At the GGA-PBE level, In2AlGaAs4 (space group Pm) shows a crystallographic density Dx of 4.907 g cm⁻³, an average nearest-neighbor distance ⟨dNN⟩ of 2.529 Å, a lattice parameter along the a axis of 6.899 Å, a unit cell dimension b of 4.203 Å, a c lattice constant of 7.306 Å and a conventional unit-cell parameter β of 90.09 deg. According to PBE+D3(BJ), AgInOSe (space group Pmm2) has a crystallographic density Dx of 5.317 g cm⁻³, an average nearest-neighbor distance ⟨dNN⟩ of 2.282 Å, a lattice parameter along the a axis of 3.468 Å, a unit cell dimension b of 4.619 Å, a c lattice constant of 6.193 Å and an average nearest-neighbor distance at the 2-coordinate In site of 2.058 Å.